A neutral Ge interstitial in La8Ge5Sn (space group I-4) (28-atom cell) was studied in DFT-PBEsol, where its density of states within about 0.4 eV of the Fermi level equals 0.654 states/eV per atom.
Within rev-vdW-DF2, Ni substituting for Ga in Heusler Co2MnGa (space group Fm-3m) (12.5% Ni) is found to have a density of states within about 0.4 eV of the Fermi level of 0.798 states/eV per atom, a spin polarisation near the Fermi level of 37.58 %, a net spin moment of the cell of 35.17 μB and a largest spin moment on one atom of 2.619 μB.
Ag₄Sr₂SbAs₃ (space group P4̄m2, #115) was studied in DFT-r2SCAN, where its density of states within about 0.4 eV of the Fermi level equals 0.233 states/eV per atom.
A neutral Vac_La center (18-fold site) in lanthanum palladium nickel boride (LaPdNi₃B) (space group P6/mmm, #191) (36 atoms/cell) was studied in r2SCAN+rVV10+SOC, where its density of states within about 0.4 eV of the Fermi level equals 0.382 states/eV per atom.
Within optPBE-vdW, an Ag_Pt center (site 2 of 3) in monoclinic Pt₃Si (substitution level 1/24) is found to have a density of states within about 0.4 eV of the Fermi level of 0.321 states/eV per atom.
Within DFT-r2SCAN, a Br_Se center (next to 3 Mo and 1 Y) in Chevrel-phase Mo₆YSe₈ (substitution level 1/16) is found to have a density of states within about 0.4 eV of the Fermi level of 0.277 states/eV per atom.
Within DFT-PBEsol, nickel indium antimonide (Ni₉In₂Sb) (space group P4/mmm, #123) is found to have a density of states within about 0.4 eV of the Fermi level of 1.047 states/eV per atom, a spin polarisation near the Fermi level of -9.11 % and a largest spin moment on one atom of 0.128 μB.
Within HSE06+D3(BJ), Lu substituting for Sb (site 1 of 3) in δ-Sb2Te (substitution level 1/24) is found to have a density of states within about 0.4 eV of the Fermi level of 0.174 states/eV per atom.